Simulation summary

Crystal; Space group; System; Method; Result
Zn3BeSe4; I-42m; temperature: 300, grain: 20; r2SCAN meta-GGA; "highest principal lattice thermal conductivity (LTC) at 300 K from an r2SCAN phonon BTE calculation 15.41 W/(m K); direction-averaged phonon thermal conductivity of the isotopically pure crystal at 300 K from the Boltzmann transport equation with r2SCAN 16.16 W/(m K); r2SCAN BTE 4ph share of heat-carrying phonon scattering at T = 300 K 13.2 %; mean free path above which phonons carry half of the heat at 300 K (Boltzmann transport, r²SCAN) 158.0 nm; r2SCAN-BTE κl ∥ a at 300 K 15.41 W/(m K); κ_lat,b (300 K, BTE, r2SCAN) 15.41 W/(m K)"
LiInF4; Pbcn; -; r2SCAN meta-GGA; highest principal lattice thermal conductivity (LTC) at 300 K from an r2SCAN phonon BTE calculation 4.24 W/(m K)
CaTa4O10; P1; -; r2SCAN meta-GGA; highest principal lattice thermal conductivity (LTC) at 300 K from an r2SCAN phonon BTE calculation 4.96 W/(m K)
Cu2CdSnSeS3; Cm; -; r2SCAN meta-GGA; highest principal lattice thermal conductivity (LTC) at 300 K from an r2SCAN phonon BTE calculation 5.68 W/(m K)
O3-NaScO2; R-3m; -; r2SCAN meta-GGA; highest principal lattice thermal conductivity (LTC) at 300 K from an r2SCAN phonon BTE calculation 15.40 W/(m K)
Sr2GaTaO6; I4/m; -; r2SCAN meta-GGA; highest principal lattice thermal conductivity (LTC) at 300 K from an r2SCAN phonon BTE calculation 5.16 W/(m K)
Sc2SeS2; Immm; -; r2SCAN meta-GGA; "highest principal lattice thermal conductivity (LTC) at 300 K from an r2SCAN phonon BTE calculation 12.89 W/(m K); κL/κL,bulk for a grain size of 50 nm (r2SCAN, 300 K) 48.7 %"
La2B4O9; P-1; -; r2SCAN meta-GGA; highest principal lattice thermal conductivity (LTC) at 300 K from an r2SCAN phonon BTE calculation 6.72 W/(m K)